crystal, system, method, remark, result
Ir2 adsorbed on single-layer 1T-PtSe2, "lowest-energy structure found, unreacted with the surface", PBEsol, the same calculation in r2SCAN+rVV10 missed its lab check; rests on an intact structure that is metastable against reacting with the surface; a cluster reacted with the surface in this method; the flat form isn't level, binding energy per atom against isolated adatoms (positive if bound) 0.73 eV; energy to detach one atom as an isolated adatom 1.45 eV; energy per atom relative to the bulk metal 3.89 eV; binding energy per atom against free atoms (positive if bound) 4.49 eV
fluorinated silica glass (SiOF) at 7 at.% F (simulated as Si36F8O68), "reaction Si-O + HCl → Si-Cl + H-O of one molecule with one Si-O bond, lowest value found among bonds of this type", r²SCAN+rVV10, "barely checked against measurements; the glass is a bond-switching model; probably about 0.2 eV too low, to judge by coupled cluster on molecules", transition-state energy (relative to the free gas and the empty glass) 0.82 eV
SiO2(101) surface in the α-cristobalite phase with a silanol number of 4.9 OH/nm² (single silanols), "etch step (*O)2SiF2 + CH2F2(g) → (*O)SiF3 + *OCH2F (CH2F2 breaking the Si-O back bond; once the site has reacted with 1 HF), A_cell = 1.63 nm²", rev-vdW-DF2//r²SCAN+rVV10, not checked against measurements, "adsorption energy before reaction (negative if bound) -0.28 eV; reaction energy (from the separated reactants to the product) -0.03 eV; reaction energy (from the separated reactants to the product, at the best site found) -0.21 eV"
F⁻ + AlI2 dissociation channel of isolated AlFI2⁻, -, ωB97M-V//ωB97X-D3(BJ), not checked against measurements, dissociation energy at 0 K 4.60 eV
O-vacancy defect near the Al2O3–In0.5Ga0.5As(001) (cation-terminated) interface, "0.8 Å into the amorphous Al2O3 from interface 2, the lower cation-terminated (001) face of In0.5Ga0.5As against Al2O3, at a site bonded to 1 Al + 1 Ga + 1 In", HSE06, one site in one model; includes a wider rearrangement of the stack; a lower structure may be missing; this method missed its lab check, effective correlation energy U (charge +1) -0.60 eV
gaseous SiMe2(OSiMe3)2, name: octamethyltrisiloxane, binary-encounter-Bethe (BEB) theory on Hartree-Fock orbitals with an ωB97M-V threshold, -, peak total electron-impact ionization cross section 33.7 Å²
electron-attachment-induced cleavage of vapor-phase BOBr into neutral BO and the atomic bromine anion, -, B2GP-PLYP-D3(BJ)//ωB97X-D3(BJ), not checked against measurements, thermochemical threshold energy at 0 K 1.11 eV
"dicobalt hexacarbonyl tert-butylacetylene adsorbed on TiN(111), with a full layer of O in the places of the next N", molecularly adsorbed at 0.68 per nm², r²SCAN+rVV10, not checked against measurements; an idealized termination, adsorption energy (negative if bound) -0.82 eV
"clean Si(001)-2×1, with its top two layers of Ge", "neutral C atom on Si's site, 2.36 nm² cell", RPBE//r²SCAN+rVV10, r2SCAN+rVV10 missed its lab check, segregation energy from the ninth atomic layer to the third atomic layer (between the dimer rows) (negative if favourable) 0.26 eV; segregation energy from the ninth atomic layer to the third atomic layer (under a dimer row) (negative if favourable) -0.43 eV; segregation energy from the ninth atomic layer to the fourth atomic layer (between the dimer rows) (negative if favourable) 0.03 eV; segregation energy from the ninth atomic layer to the fourth atomic layer (under a dimer row) (negative if favourable) -0.49 eV; segregation energy from the ninth atomic layer to the sixth atomic layer (negative if favourable) -0.06 eV
Mo(HF)N/β-Mo2N(001) (mixed Mo/N termination), -, rev-vdW-DF2, "some starts fell apart, so it may be short-lived", net Bader charge on the adsorbate -0.56 e; work function change on adsorption (one adsorbate per 1.08 nm²) 0.14 eV; highest harmonic wavenumber of the adsorbate 2265 cm-1
"Ge-substituted GaAs (F-43m, 3.7% Ge occupancy on the As site, 8.1×10²⁰ cm⁻³)", "periodic neutral impurities, r2SCAN lattice of the undoped host, spin-orbit coupling neglected", TASK on r²SCAN geometries, the same calculation in HSE06 missed its lab check, rise of the absorption edge (undoped host with as many holes in rigid bands) 0.465 eV; optical effective mass (undoped host with as many holes in rigid bands) 0.404 m_e; unscreened plasma energy (undoped host with as many holes in rigid bands) 1.67 eV
gaseous Al(CH2SiMe3)Cl2, -, PBE0-D3(BJ), -, dipole moment 2.69 D; HOMO energy -8.12 eV; theoretical HOMO-LUMO gap 7.28 eV; zero-point energy 369.5 kJ/mol; standard entropy at 298 K 485 J/(mol K); harmonic wavenumber of the strongest infrared band 952 cm-1